Cd4CsAs3 [P4/mmm], (001) surface plane, top layer a half layer of Cs, then As by r2SCAN+rVV10 -> average surface stress (fxx + fyy)/2 (positive in tension) -0.1 N/m
ordered CdGe0.5Si0.5P2 [I-4], (110) surface plane, top layer P, then CdGe, from the bulk band edges by HSE06 hybrid DFT -> ionization energy 5.7 eV
RuNiLa2O6 [P2_1/c], (001) surface plane, top layer 2 O, then NiRu, from the bulk band edges by r2SCAN meta-GGA -> ionization energy 4.8 eV
Na2AuSb [Cmcm], C on Sb's site by r2SCAN+rVV10 with HSE06 band edges (remark: further charges may be stable) -> transition level ε(0/+) measured from the VBM 0.20 eV, transition level ε(0/+) measured down from the CBM 0.46 eV
monoclinic Cr3Se4 by r2SCAN meta-GGA -> minimum chromium–selenium bond distance d_min 2.50 angstrom
ordered Hf0.25Zr0.75O2 [I-42m], oxygen vacancy diffusion, ion charge: -2, path: the easiest by r2SCAN on a learned potential's paths -> migration barrier 0.52 eV
Ta3Bi7O18 [P1], cobalt-for-tantalum substitution, at (0.19, 0.84, 0.19) on Wyckoff site 1a, growth optimized to form this defect by r2SCAN with HSE06 band edges (remark: further charges may be stable) -> formation energy for EF in the middle of the band gap 0.30 eV
bismuth platinate pyrochlore, native oxygen interstitial, μi fixed by the host's decomposition phases by r2SCAN with HSE06 band edges (remark: further charges may be stable) -> defect formation energy at the valence band maximum (q = -2) 4.41 eV
VRbBr3 [P6_3cm], (10-10) surface plane, top layer a half layer of Br, then RbVBr by r2SCAN+U+rVV10 -> surface relaxation Δz of the outer Br atoms (relative to the slab center, outward positive) -0.07 angstrom
magnesium scandium sulfide thiospinel, neutral vacancy on the scandium sublattice, scandium chemical potential at its upper limit by r2SCAN meta-GGA -> energy of formation 9.4 eV
SnLa6P4 [Cmcm], (001) surface plane, top layer a half layer of LaSn, then La by r2SCAN+rVV10 -> surface relaxation Δz of the outer La atoms (relative to the slab center, outward positive) -0.06 angstrom, surface relaxation Δz of the outer Sn atoms (relative to the slab center, outward positive) -0.52 angstrom
ordered ZnTe0.25Se0.75 [P-43m], nitrogen-for-selenium substitution by r2SCAN+rVV10 with HSE06 band edges -> transition level ε(-/0) measured from the VBM 0.10 eV, transition level ε(-/0) measured down from the CBM 2.03 eV
GaZn2AgSe4 [I-42m], hydrogen interstitial, at the chemical potential limit most favorable to the defect by r2SCAN with HSE06 band edges -> formation energy for EF in the middle of the band gap 1.58 eV
rhombohedral gallium trifluoride, (11-20) surface plane, top layer 2 F, then F, from the bulk band edges by HSE06 hybrid DFT -> ionization energy 13.6 eV
elemental silicon-I, carbon–carbon defect pair (C_Si–C_i) by HSE06 hybrid DFT -> binding energy Eb (positive means attraction) for (C_Si-C_i)⁰ from C_Si⁰ + C_i⁰ 1.52 eV, binding energy Eb (positive means attraction) for (C_Si-C_i)⁻ from C_Si⁰ + C_i⁻ 1.42 eV
hafnium disulphide [R-3m], chlorine-for-sulfur substitution, at the chemical potential limit most favorable to the defect by r2SCAN+rVV10 with HSE06 band edges -> formation energy for EF in the middle of the band gap -0.57 eV